HSE06 gives an interstitial Mg atom (Mg(i)) in c-silicon (in the lowest form on its migration path) (remark: the same calculation in r2SCAN missed its lab check) an isotropic principal value of the elastic dipole (positive if it expands the crystal) (charge +2, Fermi level at the valence band top) of 8.4 eV.

transition-state theory on ωB97M-V//r²SCAN+rVV10 predicts that H2 adsorbed on a full inhibitor layer of pyrrole (bound by pyrrole + OH* → C4H4N* + H2O; 2.7 per nm²) on amorphous Al2O3 film surface with an areal OH density of 7.2/nm² (1.11 nm² cell, gas at 10 Pa) (remark: r2SCAN+rVV10 missed its lab check on layers' densities and losses; one patch of a glass that a learned potential made; the slab has a lower form) has a log10 of the equilibrium fractional coverage by the intact molecule, ignoring reactions (250 °C) of -7.9.

rev-vdW-DF2 predicts that the band of the wag of NH2 bonded to Al and Mo (mixed with the twist of NH2 bonded to Al and Mo; one mode per cell) at the reacting site after the step N-H* + MoO2Cl2 → N-MoO2Cl* + HCl on AlN(10-10), with one NH2 on each top Al and one H on each top N (0.9 nm² cell) (remark: the product may have lower forms) has a harmonic wavenumber of 926 cm-1.

transition-state theory on ωB97M-V//r²SCAN+rVV10 predicts that (ethylcyclopentadienyl)(pyrrolyl)ruthenium adsorbed on a full inhibitor layer of acetic acid (bound by AcOH + OH* → C2H3O2* + H2O; 3.4 per nm²) on amorphous SiO2 film surface with an areal OH density of 4.1/nm² (1.45 nm² cell) (remark: not checked against measurements; one patch of a glass that a learned potential made; the slab has a lower form; with estimated vibrations) has a Arrhenius activation energy of molecular desorption (250 °C) of 0.74 eV, a log10 of the rate constant of molecular desorption in s⁻¹ (150 °C) of 9.1, a log10 of the rate constant of molecular desorption in s⁻¹ (250 °C) of 10.8 and a log10 of the rate constant of molecular desorption in s⁻¹ (350 °C) of 11.9.

ωB97M-V//ωB97X-D3(BJ) predicts that the gas-phase dissociation AlH(OSiMe3)⁺ (rearranged) → Al(OSiMe3)⁺ + H (remark: not checked against measurements) has a dissociation energy at 0 K of 3.61 eV.

LAK + Boltzmann transport with a constant mean free path predicts that perovskite LaPdO3 (r2SCAN structure, axes c < a < b) (remark: not checked against measurements) has a transverse orbital magnetoresistance Δρ/ρ (averaged over three axes, with field times mean free path at 100 T nm) of 1.5 %, a transverse orbital magnetoresistance Δρ/ρ (averaged over three axes, with field times mean free path at 1000 T nm) of 37 %, a longitudinal orbital magnetoresistance Δρ/ρ (averaged over three axes, with field times mean free path at 100 T nm) of 1.1 % and a longitudinal orbital magnetoresistance Δρ/ρ (averaged over three axes, with field times mean free path at 1000 T nm) of 17 %.

HSE06 gives Ir incorporated on the Zn sublattice (Ir(Zn)) in zincite (zinc oxide) (with the pure elements as reservoirs) (remark: a hybrid suits this metal reservoir poorly; not checked against measurements) a formation energy with Fermi level in mid gap of 4.36 eV, a most stable charge with Fermi level in mid gap of 2 e, a formation energy with Fermi level at valence band top (charge +3) of 1.08 eV, a formation energy with Fermi level at valence band top (charge +2) of 1.82 eV, a formation energy with Fermi level at valence band top (charge +1) of 3.35 eV and a formation energy with Fermi level at valence band top (charge 0) of 5.64 eV.

r2SCAN predicts that Sb incorporated on the B sublattice (Sb(B)) in zinc-blende boron phosphide (neutral) (remark: rough, as its electronic state depends on the k-points) has a distance from Sb to P (the nearest P) of 2.40 Å, a stretching force constant between Sb and P (the nearest P) of 14.0 eV/Å², a distance from Sb to P (the 2nd to 4th nearest P) of 2.40 Å and a stretching force constant between Sb and P (the 2nd to 4th nearest P) of 11.7 eV/Å².

transition-state theory on r²SCAN+rVV10 with PBEsol's prefactor predicts that a single Ru adatom on the Ta(110) surface alloy with 25 at.% Ti in the outermost layer (remark: not checked against measurements; the slab's magnetism may be an artefact; the added element's arrangement is assumed) has a rate per path of hopping in the easiest direction (25 °C) of 0.073 s⁻¹, a rate per path of hopping in the easiest direction (100 °C) of 36 s⁻¹, a rate per path of hopping in the easiest direction (250 °C) of 42000 s⁻¹ and a rate per path of hopping in the easiest direction (400 °C) of 2.1e+06 s⁻¹.

RPBE ΔSCF on r²SCAN+rVV10 geometries gives a surface Al atom (bonded to 6 Ru and 2 Al, and to N and Ta of the adsorbate; 0.2 Å above the adsorbate-free surface's top heavy atom) beside reacted Ta(NMe2)5 (split into C8H24N4Ta (on Al and Ru), C2H5N (on Al and Ru) and H (on Ru)) on clean RuAl(110) (coverage 1.00 per nm²) (remark: its lab check passed, but had no case like this; other products may be lower) a core-level Al 2p3/2 binding-energy shift (relative to the substrate's own line) of 0.90 eV.

binary-encounter-Bethe (BEB) theory on Hartree-Fock orbitals with an ωB97M-V threshold predicts that gaseous F2 (name: fluorine) (remark: not checked against measurements) has an electron-impact ionization rate coefficient (Maxwellian electrons, kT = 2 eV) of 3.2e-18 m³/s, an electron-impact ionization rate coefficient (Maxwellian electrons, kT = 3 eV) of 6.4e-17 m³/s, an electron-impact ionization rate coefficient (Maxwellian electrons, kT = 5 eV) of 8.6e-16 m³/s and an electron-impact ionization rate coefficient (Maxwellian electrons, kT = 10 eV) of 8e-15 m³/s.

HSE06 + Boltzmann transport with a constant relaxation time gives L10 PtCd (r2SCAN structure) (remark: the same calculation in r2SCAN missed its lab check on Hall coefficients for a constant mean free path; the mean Hall coefficient's sign depends on the scattering that is assumed) an ordinary weak-field Hall coefficient at 295 K (negative if electron-like) (field along a) of -0.535 ×10⁻¹⁰ m³/C, an ordinary weak-field Hall coefficient at 295 K (negative if electron-like) (field along c) of 1.10 ×10⁻¹⁰ m³/C and an ordinary weak-field Hall coefficient at 295 K (negative if electron-like) (averaged over directions) of 0.009 ×10⁻¹⁰ m³/C.

r²SCAN+rVV10 gives rs-Al0.67Sc0.33N with 18.8% Ge and 6.25% charge-compensating vacancies on the cation sites (stress-free, one quasi-random Al20Sc16Ge9N48 cell) a mean Bader charge of Al of 2.52 e, a mean Bader charge of Sc of 1.90 e, a mean Bader charge of Ge of 2.06 e and a mean Bader charge of N of -2.07 e.

PBE0-D4//rev-vdW-DF2 predicts that solid Mo(C6H6)2 (molecular crystal, space group Pa-3, 4 formula units per primitive cell, hypothetical packing copied from the Cr analogue) (remark: the same calculation in rev-vdW-DF2 missed its lab check on differences between like compounds; melting and decomposition are ignored; this method overstates metal-organics' vapor pressures, on average over tenfold; the crystal wasn't fully relaxed) has a log10 of the vapor pressure in Pa (25 °C) of 0.1, a log10 of the vapor pressure in Pa (75 °C) of 2.1, a log10 of the vapor pressure in Pa (125 °C) of 3.6, a log10 of the vapor pressure in Pa (175 °C) of 4.7 and a sublimation temperature at a vapor pressure of 1 Torr of 350 K.

r²SCAN+rVV10 predicts that a supported Rh_3 cluster on Mo(110) with a half-monolayer (2×1) adlayer of O in 3-fold hollows (lowest form found, including any reaction with the surface) (remark: this method missed its lab check; it reacts with the surface, and a lower structure may well be missing) has a binding energy per atom against isolated adatoms (positive if bound) of 0.63 eV, an energy per atom relative to the bulk metal of 0.39 eV and a binding energy per atom against free atoms (positive if bound) of 5.39 eV.

r2SCAN predicts that an interstitial Na atom (Na(i)) in HfN (hafnium nitride) [No. 225] (remark: not checked against measurements) has a solution energy (against bulk Na) of 9.65 eV.

ωB97M-V//ωB97X-D3(BJ) gives the reactant complex of the gas-phase abstraction Al(CH3CH(CH3)O)(CH3)2 + CH3 → Al(CH3CH(CH2)O)(CH3)2 + CH4 (doublet) (remark: not checked against measurements) an enthalpy at 298 K relative to the separated reactants of -22.8 kJ/mol.

B2GP-PLYP-D3(BJ)//ωB97X-D3(BJ) predicts that the gas-phase dissociation SiH3(NHtBu) → SiH3 + NHtBu (remark: not checked against measurements) has a bond dissociation energy at 0 K of 4.09 eV.

HSE06 on r²SCAN geometries gives an O atom (bonded to 2 In and 1 Ga; 3.24 Å from the defect) at interstitial H (charge -1; as H on metal; nearest metals In at 1.8 Å, Zn at 2.0 Å, In at 2.8 Å, Ga at 2.9 Å and Zn at 3.2 Å) in a-In–Ga–Zn–O with cation ratio In:Ga:Zn = 1:3:2 (remark: such values missed their lab check; a learned potential made the glass; usually not the lowest form at this charge) a quadrupole coupling C_Q of ¹⁷O of 3.40 MHz.

rev-vdW-DF2 gives the formation of ring-opened SiSiSi* from cyclo[SiSiSi]* on ruthenium (10-15) a Si-Si distance in the transition state (breaking bond) of 4.16 Å, a magnitude of the transition state's imaginary frequency (rigid slab) of 76 cm-1, a net Bader charge on the adsorbate in the transition state of 0.71 e and a zero-point correction to the forward barrier of -0.01 eV.

r²SCAN+rVV10//rev-vdW-DF2 predicts that B20 CoSi [P213] has an energy of formation of -0.5 eV/atom. Experiment gives it a formation enthalpy of -100 kJ/mol (298 K).

RPBE//rev-vdW-DF2 gives the F-transfer step from adsorbed ZnF2 to the Ir(111) surface, ZnF2* → ZnF* + F* an activation barrier from the adsorbed reactant of 0.11 eV and an energy of the transition state relative to the gas-phase reactant of -0.59 eV.

ωB97M-V without VV10//ωB97X-D3(BJ) gives gaseous SeF5 (name: selenium pentafluoride) (remark: not checked against measurements) a mean static electronic polarizability of 5.53 Å³.

RPBE on rescaled r²SCAN geometries predicts that an unsupported (100) film with a thickness of 0.5 nm, made of NbP (niobium phosphide) [No. 109] (3 atomic layers, 300 K, current along [010]) (remark: not checked against measurements; functionals differ widely on its moments) has a ballistic conductance per width (Fermi level shifted by -0.2 eV) of 3.54 G₀/nm, a ballistic conductance per width (Fermi level shifted by -0.1 eV) of 2.81 G₀/nm, a ballistic conductance per width (Fermi level shifted by +0.1 eV) of 3.12 G₀/nm and a ballistic conductance per width (Fermi level shifted by +0.2 eV) of 2.92 G₀/nm.